When Bi2Se3 (R-3m) is measured, the density is 7500 kg/m³, or 7.5 g/cm³ and the cohesive energy is 2.62 eV per atom (heats of formation). According to r2SCAN+rVV10, Bi2Se3 (C2/m) has a ρ_calc of 7.56 g/cc, an E_compound − E_competing phases of 62 meV/atom and a cohesive energy (E_coh) of 3.02 eV per atom.